DFT results

Calculations on tetragonal Pd$_{3}$Te (I$\bar{4}$, tetragonal) with DFT (r2SCAN) yield a (ρλ)_max (worst transport axis) of 46.7 ×10⁻¹⁶ Ω m². Calculations on hexagonal AuTi$_{4}$N$_{2}$S (P$\bar{6}$m2, hexagonal) with DFT (r2SCAN) yield a (ρλ)_max (worst transport axis) of 23.0 ×10⁻¹⁶ Ω m². Calculations on LaCuSn (P63/mmc) with DFT (r2SCAN) yield a (ρλ)_max (worst transport axis) of 139 ×10⁻¹⁶ Ω m². With DFT (r2SCAN), we obtain for orthorhombic Ba$_{5}$Ca (Cmmm, orthorhombic) a (ρλ)_max (worst transport axis) of 83.5 ×10⁻¹⁶ Ω m² and a transport spin polarization of -11 %. With DFT (r2SCAN), we obtain for rhombohedral La$_{2}$Fe$_{2}$Co$_{15}$ (R$\bar{3}$m, rhombohedral) a (ρλ)_max (worst transport axis) of 19.7 ×10⁻¹⁶ Ω m² and a transport spin polarization of 74 %. With DFT (r2SCAN), we obtain for tetragonal ordered Hf$_{1.5}$Ti$_{0.5}$Cu (P4mm, tetragonal) a (ρλ)_max (worst transport axis) of 33.6 ×10⁻¹⁶ Ω m². Calculations on tetragonal Pd$_{6}$GaTe (P4/mmm, tetragonal) with DFT (r2SCAN) yield a (ρλ)_max (worst transport axis) of 32.2 ×10⁻¹⁶ Ω m². With DFT (r2SCAN), we obtain for monoclinic Sr$_{2}$LaIrO$_{6}$ (P2$_{1}$/c, monoclinic) a (ρλ)_max (worst transport axis) of 139 ×10⁻¹⁶ Ω m² and a transport spin polarization of -100 %. With DFT (r2SCAN), we obtain for orthorhombic Ni$_{5}$PdAl$_{6}$ (Cmmm, orthorhombic) a (ρλ)_max (worst transport axis) of 8.63 ×10⁻¹⁶ Ω m². With DFT (r2SCAN), we obtain for orthorhombic La$_{2}$Ga (Pnma, orthorhombic) a (ρλ)_max (worst transport axis) of 51.3 ×10⁻¹⁶ Ω m². With DFT (r2SCAN), we obtain for tetragonal ordered Mg$_{4.5}$Zn$_{0.5}$Ga (P4/mmm, tetragonal) a (ρλ)_max (worst transport axis) of 11.2 ×10⁻¹⁶ Ω m². Calculations on tetragonal Fe$_{3}$Pt$_{4}$Ag (P4/mmm, tetragonal) with DFT (r2SCAN) yield a (ρλ)_max (worst transport axis) of 17.3 ×10⁻¹⁶ Ω m² and a transport spin polarization of 38 %. With DFT (r2SCAN), we obtain for monoclinic Ca$_{3}$Au$_{2}$Sn$_{2}$ (C2/m, monoclinic) a (ρλ)_max (worst transport axis) of 68.6 ×10⁻¹⁶ Ω m². With DFT (r2SCAN), we obtain for tetragonal MgTiRhIn (P4mm, tetragonal) a (ρλ)_max (worst transport axis) of 45.9 ×10⁻¹⁶ Ω m². Calculations on orthorhombic La$_{2}$Pd$_{6}$GaSi (Pmmn, orthorhombic) with DFT (r2SCAN) yield a (ρλ)_max (worst transport axis) of 24.5 ×10⁻¹⁶ Ω m². Calculations on orthorhombic Gd$_{2}$Co$_{2}$Hg (Cmmm, orthorhombic) with DFT (r2SCAN) yield a (ρλ)_max (worst transport axis) of 21.7 ×10⁻¹⁶ Ω m² and a transport spin polarization of -23 %. Calculations on tetragonal Ca$_{4}$MgAg$_{3}$ (P4/mmm, tetragonal) with DFT (r2SCAN) yield a (ρλ)_max (worst transport axis) of 10.8 ×10⁻¹⁶ Ω m². With DFT (r2SCAN), we obtain for orthorhombic ZrPt$_{4}$In (Cmcm, orthorhombic) a (ρλ)_max (worst transport axis) of 39.2 ×10⁻¹⁶ Ω m². With DFT (r2SCAN), we obtain for RhInSn3 (C2/m) a (ρλ)_max (worst transport axis) of 22.5 ×10⁻¹⁶ Ω m². Calculations on tetragonal PrGa$_{6}$ (P4/nbm, tetragonal) with DFT (r2SCAN) yield a (ρλ)_max (worst transport axis) of 68.5 ×10⁻¹⁶ Ω m². With DFT (r2SCAN), we obtain for tetragonal La$_{2}$Ni$_{3}$AgAs$_{4}$ (P$\bar{4}$m2, tetragonal) a (ρλ)_max (worst transport axis) of 34.7 ×10⁻¹⁶ Ω m². With DFT (r2SCAN), we obtain for trigonal Sc$_{4}$Sn$_{2}$CN (P$\bar{3}$m1, trigonal) a (ρλ)_max (worst transport axis) of 177 ×10⁻¹⁶ Ω m². Calculations on trigonal Sc$_{2}$Ni$_{3}$PtGa$_{2}$ (P3m1, trigonal) with DFT (r2SCAN) yield a (ρλ)_max (worst transport axis) of 18.0 ×10⁻¹⁶ Ω m². With r2SCAN+U, we obtain for tetragonal WO$_{2}$ (P4$_{2}$/mnm, tetragonal) a (ρλ)_max (worst transport axis) of 226 ×10⁻¹⁶ Ω m² and a transport spin polarization of 100 %. Calculations on tetragonal BaPdSn$_{2}$Ge (I4mm, tetragonal) with DFT (r2SCAN) yield a (ρλ)_max (worst transport axis) of 26.8 ×10⁻¹⁶ Ω m². Calculations on tetragonal BaNi2As2 (I4/mmm) with DFT (r2SCAN) yield a (ρλ)_max (worst transport axis) of 31.3 ×10⁻¹⁶ Ω m². With DFT (r2SCAN), we obtain for orthorhombic Ba$_{2}$CaPt (Pnna, orthorhombic) a (ρλ)_max (worst transport axis) of 95.5 ×10⁻¹⁶ Ω m². With DFT (r2SCAN), we obtain for tetragonal Ti$_{2}$Ta$_{2}$In (I4/mmm, tetragonal) a (ρλ)_max (worst transport axis) of 50.8 ×10⁻¹⁶ Ω m². Calculations on orthorhombic Sc$_{3}$OS (Cmcm, orthorhombic) with DFT (r2SCAN) yield a (ρλ)_max (worst transport axis) of 29.5 ×10⁻¹⁶ Ω m². With DFT (r2SCAN), we obtain for orthorhombic Sc$_{3}$Zr$_{2}$In$_{3}$ (Immm, orthorhombic) a (ρλ)_max (worst transport axis) of 44.0 ×10⁻¹⁶ Ω m². With DFT (r2SCAN), we obtain for tetragonal Nb$_{4}$AlSb$_{2}$ (I4/mcm, tetragonal) a (ρλ)_max (worst transport axis) of 79.8 ×10⁻¹⁶ Ω m². With DFT (r2SCAN), we obtain for orthorhombic Y$_{2}$Sc$_{3}$Si$_{4}$ (Pnma, orthorhombic) a (ρλ)_max (worst transport axis) of 49.1 ×10⁻¹⁶ Ω m².